DFT results

Ru3OsSi4 [Im-3m], (321) surface
functional: DFT-r2SCAN
surface energy per unit area: 2.04 J/m²